[r²SCAN with spin-orbit coupling] PbSb2Te4 in R-3m, no. 166, temperature: 900, doping: 20: electron m*_cond at n = 10²⁰ cm⁻³ and 900 K = 0.28 m_e, maximum n-type power factor at 900 K (τ = 10 fs) = 114.6 μW/(cm K²), maximum n-type power factor along the best axis at 900 K (τ = 10 fs) = 134.8 μW/(cm K²), inertial (conductivity) effective mass at 900 K with 10²⁰ holes/cm³ = 0.28 m_e, power factor S²σ at optimal hole doping at 900 K for a relaxation time of 10 fs = 76.4 μW/(cm K²), maximum p-type power factor along the best axis at 900 K (τ = 10 fs) = 108.5 μW/(cm K²)